r²SCAN ΔSCF on r²SCAN+rVV10 geometries run on a-SiO2 (4.1 OH/nm²), C atom (in a molecule with no bond to the surface; bonded to O and Ru; C-O 1.17 Å, C-Ru 1.86 Å) of intact adsorbed tricarbonyl(1,3-cyclohexadiene)ruthenium, adsorbate coverage of 0.69 per nm² (remark: its lab check passed, but had no case like this; one small patch, and a learned potential made the glass; the surface is metastable, as it has a lower form) finished: core-level C 1s binding energy (from the vacuum level of the adsorbate-free surface, calibrated to one measured line) = 292.80 eV